Calculations on BN: monolayer hexagonal BN with 3 C and 1 O added, and 3 B removed, structure 2b4d71 with DFT-r2SCAN yield an energy difference ΔE with respect to the starting configuration of -4.45 eV. With r2SCAN+rVV10, we obtain for BeIn2S4 (beryllium indium sulfide) [No. 11] an E_f of -0.86 eV/atom. Calculations on LaGeBr [No. 166] with r2SCAN+rVV10 yield a computed isolated monolayer bandgap of 0.00 eV. With DFT-r2SCAN, we obtain for Pr2Ni3As2P2 [P-4m2] a volumetric mass density of 7.19 g/cm3, an E_hull (compound itself excluded from the hull) of 46 meV/atom and a DOS at the Fermi level of 0.40 per eV per atom. With DFT-r2SCAN, we obtain for CdSb2S4 [No. 12] a volumetric mass density of 4.11 g/cm3, an E_hull (compound itself excluded from the hull) of 15 meV/atom and a cohesive energy of 2.99 eV/atom. With DFT-r2SCAN, we obtain for Ir4Cu2B3 (iridium copper boride) [No. 71] a cell volume per atom of 11.6 Å^3/atom. With r2SCAN+U+rVV10, we obtain for Fe12HgO13Cl12 [No. 11] a magnetic moment per atom of 0.00 Bohr magnetons per atom. Calculations on Ba2IrI2 (barium iridium iodide) [No. 166] with vdW-DF3-opt2 (remark: the magnetic order is undecided) yield a magnetic moment per atom of 0.20 Bohr magnetons per atom. Calculations on CuNF(11-23) surface [No. 166] with r2SCAN+D4 (remark: perhaps lowered by a distortion) yield a γ_surf of 0.24 J m⁻². Calculations on WSe2 doped to 10^19.85 cm⁻³ with niobium, grown at 900 °C in 10^−3.5 bar of hydrogen with the anion chemical potential a fraction 0.3 of the way from the anion-poor to the anion-rich limit, and subsequently annealed at 425 °C with VASP (PBEsol with hybrid band edges) (remark: an upper limit) yield a decimal logarithm of the compensation charge density in cm⁻³ of 12. Calculations on CaBe2Ge2-type Pt2BaAs2(103) surface with DFT-r2SCAN yield a γ_surf of 0.58 J m⁻². With DFT-r2SCAN, we obtain for KSrBi2O6 [R3] an E_f of -1.59 eV/atom. Calculations on 10^19.6 cm⁻³ Ga-doped Ge–50 at.% Si grown at a temperature of 900 °C with our DFT code (r2SCAN) (remark: in holes, at the solubility limit) yield a doping limit in cm⁻³ (log10) of 20.70. With DFT-r2SCAN, we obtain for RbNi2As2 [I4/mmm] a cell volume per atom of 21.4 Å^3/atom. Calculations on CaThGe3 (calcium thorium germanide) [No. 51] with DFT-r2SCAN yield a magnetic moment per atom of 0.00 Bohr magnetons per atom. With VASP (r2SCAN), we obtain for mercury-doped GaAs with a dopant concentration of 1×10¹³ cm⁻³ under an applied strain of +0.3% a dopant ionization energy of 35.2 meV, an RMS radius of 2.94 nm and a carrier freeze-out point of 43.3 K.